First-principles data

## Sc6RhAs2 in P31m, Ti substituting for Sc (12-fold site), 1 in 18
MS-PBEl results
remark: doubtful: it includes the strain energy of another functional's geometry
substitution energy: 0.1 eV

## 2H-barium nickel trioxide, beryllium replacing oxygen, substituted fraction x = 1/18
PBEsol+SOC results
net spin moment of the cell: 1.995 μB
largest spin moment on one atom: 0.362 μB
largest orbital moment on one atom, in size: 0.023 μB

## tetragonal NiPtFe in P4mm, No. 99, neutral platinum vacancy defect (next to 5 Fe and 8 Pt), 24-site supercell, all Δμ = 0 relative to the elemental phases
DFT-r2SCAN results
formation energy: 1.5 eV

## monoclinic ZnHgCdSe3 (010) in Cm, No. 8, slab thickness = 6.3 Å
DFT-PBEsol results
ionization potential: 5.5 eV

## La3YO6 in P-6m2, neutral La vacancy (site 2 of 3), 30-atom cell, from the pure elements
r2SCAN+D3(BJ) results
remark: doubtful: it includes the strain energy of another functional's geometry
formation energy: 10.8 eV

## tetragonal Ir4Sc5Mg (110) in P4/mmm, No. 123, slab thickness = 6.6 Å
DFT-PBEsol results
density of states within about 0.2 eV of the Fermi level: 0.740 states/eV per atom

## cubic CoRuZrSc in F-43m, No. 216, nickel replacing cobalt, substituted fraction x = 1/8
r2SCAN+rVV10 results
density of states within about 0.4 eV of the Fermi level: 0.394 states/eV per atom
spin polarisation near the Fermi level: 19.56 %
net spin moment of the cell: 4.124 μB
largest spin moment on one atom: 1.278 μB

## trigonal Al5InP3Sb3 in P3m1, No. 156
DFT-r2SCAN results
lattice constant a: 4.152 Å
lattice constant c: 20.56 Å

## tetragonal strontium titanium trioxide in I4/mcm, No. 140, magnesium replacing titanium, substituted fraction x = 1/8
DFT (LDA) results
remark: doubtful
net spin moment of the cell: 0.224 μB
largest spin moment on one atom: 0.025 μB

## cubic Zn2AuTi (110) in F-43m, No. 216, slab thickness = 11.0 Å
DFT (LDA) results
remark: doubtful: it includes the strain energy of another functional's geometry
surface energy: 1.6 J/m²

## orthorhombic BiAl2SbO8 in Cmmm, No. 65, neutral aluminum vacancy defect, calculated in a cell of 24 atoms
DFT-r2SCAN results
net spin moment of the cell: 3 μB
largest spin moment on one atom: 0.589 μB

## Heusler AlAu2Sc, neutral gold vacancy defect, 32-site supercell, all Δμ = 0 relative to the elemental phases
r2SCAN+D3(BJ) results
formation energy: 1.2 eV

## trigonal AlWNb2C2 in P3m1, No. 156
DFT-HSE06 results
density of states within about 0.4 eV of the Fermi level: 0.344 states/eV per atom

## tetragonal InAlSc4Si4 in P4/m, No. 83
DFT-PBEsol results
longitudinal speed of sound in a polycrystal: 6.900 km/s
transverse speed of sound in a polycrystal: 4.110 km/s
elastic Debye temperature: 520.9 K

## RuWNiCuAl4 in Fmm2
HISS+SOC results
remark: doubtful: it includes the strain energy of another functional's geometry
energy of mixing from Ru2NiCuAl4 and W2NiCuAl4 in the Pmmm structure: 43.30 meV/atom

## monoclinic In3Tl3Au6Ba2 in Pm, No. 6
DFT-PBEsol results
elastic Debye temperature: 160.7 K

## TaCr2 in Fd-3m, Mn substituting for Cr, 1 in 16
DFT-PBEsol results
density of states within about 0.4 eV of the Fermi level: 1.111 states/eV per atom

## triclinic Sn2Ni3Sb2 in P1, No. 1, neutral nickel-on-antimony antisite defect (5-fold site), 35-site supercell, all Δμ = 0 relative to the elemental phases
MACE-MPA-0 (machine-learned potential) results
formation energy: 1.0 eV

## SrFeB in P4/nmm, (100) surface, 9.2 Å film
HSEsol results
remark: doubtful: it includes the strain energy of another functional's geometry
surface energy: 1.3 J/m²

## triclinic Sn2NbTaS4Se4 in P-1, No. 2
r2SCAN+D3(BJ) results
density of states within about 0.4 eV of the Fermi level: 0.340 states/eV per atom

## hexagonal Zn2Cu7 (10-10) in P-62m, No. 189, slab thickness = 6.0 Å
DFT-r2SCAN results
mean distance to the nearest neighbour: 2.454 Å
distance between the film's outermost nuclei: 4.245 Å
shortest distance between two atoms: 2.418 Å

## monoclinic SnCuPd4 (100) in C2/m, No. 12, slab thickness = 9.0 Å
DFT (LDA) results
theoretical band gap: 0.0 eV

## tetragonal Ag2Nb3 (110) in I4/mmm, No. 139, slab thickness = 9.5 Å
DFT-HSE06 results
remark: doubtful: it includes the strain energy of another functional's geometry
surface energy: 1.8 J/m²

## antifluorite magnesium methanide
DFT-r2SCAN results
mean electron effective mass: 0.27 electron masses